Calculated properties

Task: estimate the G0W0@ωB97X-D3(BJ)//ωB97X-D3(BJ) result for gaseous (SiH3)2O (name: disiloxane) (remark: not checked against measurements).
Answer: binding energy of occupied level 7 (counted from the highest, with levels of like energy grouped) 31.1 eV

Task: estimate the HSE06 on r2SCAN+rVV10 geometries result for rocksalt-structured Al0.67Sc0.33N with 4.17% of its cation sites taken by Zn and 4.17% by Si (unstressed, disorder represented by a single Al28Sc16Si2Zn2N48 quasirandom cell) (remark: not checked against measurements).
Answer: highest filled level relative to the wurtzite phase's (aligned at the anions) 0.93 eV and lowest empty level relative to the wurtzite phase's (aligned at the anions) -0.73 eV